First-principles data

Formula & Symmetry & Theory & Calculated band gap [eV] \\
\hline
Mg2SiTe4 & I-42m & hybrid DFT (HSE06) & 2.36 \\
InNaTe₂ & C2 & DD-r2SCANH & 1.66 \\